DFT results

At the r²SCAN+rVV10 level, KAuI₄ [I4/mcm] shows a magnetic moment of 0.00 μB per atom.
At the DFT-PBE level, YScAs [I4/mmm] shows a magnetic moment of 0.18 μB per atom.